Q: What does PBEsol give for In6PAs4Sb (space group Pmm2)?
A: The Hill-averaged shear modulus GH is 25.30 GPa, the Hill Young's modulus EH is 65.73 GPa, the νH is 0.299, the HV (empirical estimate) is 3.820 GPa, the vL (polycrystal) is 4.009 km s⁻¹ and the aggregate shear-wave velocity VS is 2.147 km s⁻¹.

Q: What does SCAN0 give for SiSe2 (space group C2/c)?
A: The calculated VBM–CBM gap is 3.61 eV.
Experiment gives SiSe2 (phase not stated) a band gap of 2.4 eV.